DFT results

Compound, Space group, Case, Theory, Result
beta-Zn2V2O7, C2/m, at 1.5 GPa, GGA-PBE, distance from V to its farthest first-shell neighbor 1.757 angstrom; change in cell volume -3.694 %
VWO5, "Pmm2, no. 25", +4.5% isotropic strain within the (001) plane, GGA-PBE, distance from V to its farthest first-shell neighbor 1.815 angstrom; strain component in the direction normal to (001) -1.063 %
SbVBr8, "P2, no. 3", -4.5% isotropic strain within the (010) plane, PBE+D3(BJ), distance from V to its farthest first-shell neighbor 2.610 angstrom; strain component in the direction normal to (010) 4.259 %
Rb2VPAs, "Immm, no. 71", -, GGA-PBEsol, distance from V to its farthest first-shell neighbor 2.442 angstrom